DFT-r2SCAN predicts that rhombohedral Na2GeTeO6 [R3] has a net moment of 0.00 μB per atom. DFT-r2SCAN predicts that trigonal LiTm2PS2 [P-3m1] (remark: 4f moments left out) has a net moment of 0.00 μB per atom. DFT-HSE06 predicts that Tl2CuNbSe4 [C2] has a net moment of 0.00 μB per atom. r2SCAN+rVV10 gives monoclinic PtSc6Cl10 [C2/m] a net moment of 0.07 μB per atom. DFT-r2SCAN predicts that cubic sodium potassium fluorosilicate [F-43m] has a net moment of 0.00 μB per atom. r2SCAN+rVV10 predicts that cubic Lu2SnSe4 [Fd-3m] has a net moment of 0.00 μB per atom. r2SCAN+rVV10 gives ScNiAs [F-43m] a net moment of 0.00 μB per atom. DFT-r2SCAN gives tetragonal TlRaLaF6 [I4mm] a net moment of 0.00 μB per atom. r2SCAN+rVV10 predicts that tetragonal PtPoI [P42/mmc] has a net moment of 0.00 μB per atom. r2SCAN+rVV10 gives cubic La3GaBr3 [Pm-3m] a net moment of 0.00 μB per atom. DFT-r2SCAN predicts that tetragonal CsCd4SnAs2 [P4/mmm] has a net moment of 0.00 μB per atom. DFT-r2SCAN predicts that cubic NaMgHg2 [Fm-3m] has a net moment of 0.00 μB per atom. DFT-r2SCAN predicts that TlBiMo2O8 [Ima2] has a net moment of 0.00 μB per atom. DFT-r2SCAN gives monoclinic SrCa2PN [Cc] a net moment of 0.00 μB per atom. rev-vdW-DF2 predicts that rutile-type ZrO2 [P42/mnm] has a net moment of 0.00 μB per atom. r2SCAN+rVV10 gives trigonal Tl2ZrF6 [P-3m1] a net moment of 0.00 μB per atom. DFT-r2SCAN gives trigonal BaMgAsH [P3m1] a net moment of 0.00 μB per atom. DFT-PBEsol predicts that monoclinic ScTiTaO6 [C2/m] has a net moment of 0.00 μB per atom. DFT-r2SCAN gives orthorhombic Ca2MnZnSb2F2 [Pccm] a net moment of 0.00 μB per atom. rev-vdW-DF2 gives In2(NO2)Cl5 [Amm2] a net moment of 0.00 μB per atom. DFT-HSE06 predicts that monoclinic Li2BiSbS4 [Cm] has a net moment of 0.00 μB per atom. r2SCAN+rVV10 gives hexagonal YGaAl [P-6m2] a net moment of 0.00 μB per atom. DFT-r2SCAN gives tetragonal SrMg2Ag2 [I4/mmm] a net moment of 0.00 μB per atom. DFT-r2SCAN predicts that tetragonal LiMgPd2Sb2 [I-42d] has a net moment of 0.00 μB per atom.